{"compound": "amorphous mixed oxide of indium, gallium and zinc in the atomic proportions 1:4:1", "system": "O atom (bonded to 1 In and 2 Ga at 1.84 to 2.13 Å), defect-free, melt-quenched sample 6", "method": "LAK on r2SCAN geometries", "remark": "such values missed their lab check; a learned potential made the glass", "¹⁷O QCC (C_Q) [MHz]": 5.24}
{"compound": "aqueous [In(C₂H₃N₃)₂(OH)(H₂O)₃]²⁺ ion", "system": "octahedral, singlet, ligand bound by 2 ring N, protonated at ring N ×2; ligand, in any protonation state: 1,2,4-triazole", "method": "ωB97M-V/SMD//B3LYP-D4 with no outer waters", "HOMO energy [eV]": -10.794, "ε_LUMO (orbital may be diffuse) [eV]": 0.271, "solvation energy from a continuum solvent model [kJ/mol]": -782.6, "dipole moment relative to the centre of mass [D]": 7.31}
{"compound": "tetragonal (P42/nmc) Hf0.5Zr0.5O2 with Al on 3.12% of the cation sites and H on 1.56% of the anion sites", "system": "stress-free, one quasi-random Zr16Hf15AlO63H cell", "method": "hybrid DFT (HSE06)", "remark": "not checked against measurements; the tetragonal cell is distorted, and is tetragonal only on average; the cell is held, and may deform if free", "⟨ε∞⟩": 4.52}
{"compound": "an O vacancy with added 2 H near the interface of La-doped HfO2/SiO2 on Si(001)", "system": "0.2 Å into the amorphous HfO2 from interface 2, the first interface of SiO2 with HfO2", "method": "hybrid DFT (HSE06)", "remark": "one site in one model; includes a wider rearrangement of the stack; a lower structure may be missing; not checked against measurements", "binding energy (positive if bound) relative to 2 separate atoms of interstitial H 4.2 Å into the amorphous HfO2 (Fermi level at mid-gap of Si) [eV]": -0.27, "binding energy (positive if bound) relative to 2 separate atoms of interstitial H 4.2 Å into the amorphous HfO2 (Fermi level at the CBM of Si) [eV]": -1.08}
{"compound": "amorphous mixed oxide of indium, gallium and zinc in the atomic proportions 2:3:1", "system": "Ga atom (bonded to 5 O; 3.66 Å from the defect) at interstitial H (charge -1; as H on metal; nearest metals In at 1.7 Å, In at 3.0 Å, Ga at 3.1 Å, Ga at 3.3 Å and Ga at 3.6 Å)", "method": "HSE06 on r2SCAN geometries", "remark": "such values missed their lab check; a learned potential made the glass; usually not the lowest form at this charge", "⁷¹Ga C_Q [MHz]": -7.8}
{"compound": "Si3Ge (P-4m2) with V on 6.25% of the Ge sites (7.5×10²⁰ cm⁻³)", "system": "ordered alloy, periodic array of neutral dopants, at the undoped r2SCAN lattice", "method": "DFT (r2SCAN)", "remark": "not checked against measurements", "mean stress-free linear lattice strain [%]": 0.088, "relative c-axis expansion expected on cell optimization [%]": 0.425, "lattice strain perpendicular to the c axis upon cell relaxation [%]": -0.081, "dopant lattice expansion coefficient β = (Δa/a)/N [Å3]": 1.17, "computed shift in band-gap energy when only the dopants' lattice strain is included [eV]": -0.020}
{"compound": "monoclinic HfO2", "space_group": "P21/c", "system": "Ti on Hf's site next to Zr on Hf's site, charge +1, spin 1/2, about C1 symmetry, nucleus: Zr with 7 O at 2.03 to 2.24 Å, part of the defect, 2.24 Å from the atom with the most spin", "method": "DD-PBE0 on HSE06 geometries", "remark": "hardly checked against measurements for such a metal; the isotropic part is numerically unsure by about 3 MHz; the isotropic part lacks core polarization", "isotropic ⁹¹Zr HFCC [MHz]": 7.94}
{"compound": "amorphous Ga-Zn oxide (Ga:Zn = 5:1)", "system": "O atom (bonded to 3 Ga; 3.07 Å from the defect) at an O vacancy (charge 0; the missing O was bonded to 3 Ga; nearest metals Ga at 1.5 Å, Ga at 1.6 Å, Ga at 2.2 Å, Ga at 3.1 Å and Zn at 3.5 Å)", "method": "LAK on r2SCAN geometries", "remark": "such values missed their lab check; a learned potential made the glass", "¹⁷O QCC (C_Q) [MHz]": 4.45}